First-principles data

RPBE on r2SCAN+rVV10 geometries gives one Ca atom on free-standing monolayer 1H-WSe2 with O in place of one Se of the upper face (remark: not checked against measurements; assumes that the spin changes freely) a crossing barrier from the upper face to the lower face, with the landed adatom as initial state of 4.49 eV and a permeation barrier through the sheet from the lower side, relative to the adsorption site where the atom lands of 3.65 eV.
rev-vdW-DF2 on r2SCAN+rVV10 geometries predicts that free-standing monolayer 1H-MoS2 with three empty S columns encircling one ring and one adsorbed Ca atom (remark: not checked against measurements) has a through-plane migration barrier across the sheet from the landing site of 3.09 eV.
HSE06+rVV10 on r2SCAN+rVV10 geometries predicts that single Sc atom on suspended single-layer InSe with one V_Se in the top face (remark: not checked against measurements) has a crossing barrier from the upper face to the lower face, with the landed adatom as initial state of 0.79 eV and a permeation barrier through the sheet from the lower side, relative to the adsorption site where the atom lands of 0.57 eV.
RPBE on r2SCAN+rVV10 geometries predicts that one scandium atom on an unsupported, defect-free monolayer of 1T-HfS2 (remark: not checked against measurements; assumes that the spin changes freely) has a through-plane migration barrier across the sheet from the landing site of 2.99 eV.